DFT-HSE06 gives the N_O defect in melt-quenched amorphous InGaZnO$_{4}$ (quench rate: 270 K/ps) (at an O site originally bonded to Ga at 1.82 Å, In at 2.13 Å, In at 2.18 Å) (remark: a learned potential made the glass; not checked against measurements, and a related check on crystals missed; one site in one model) an O vacancy filling energy relative to ½N$_{2}$ (q = 0 empty, q = -1 filled, E$_{F}$ at the CBM, negative if exothermic) of 0.92 eV and an O vacancy filling energy relative to ½N$_{2}$ (q = +2 empty, q = -1 filled, E$_{F}$ at the CBM, negative if exothermic) of 0.61 eV.

r²SCAN on r²SCAN+rVV10 geometries gives a C atom (in C4F6; bonded to 2 F and C) of reacted hexafluorobutadiene (turned into C5H3F6 (with CH3 from the slab, on Si)) on α-cristobalite SiO2(101) with 2.4 OSiMe3 and 2.4 OH per nm² (coverage 0.61 per nm²) (remark: one of several forms of this termination; other products may be lower) a C Bader charge (ground state) of 1.07 e, a final-state Bader charge of C, including the core-hole charge of 0.27 e and a core-hole-induced increase in the adsorbate's Bader electron count (overestimates CT) of 0.21.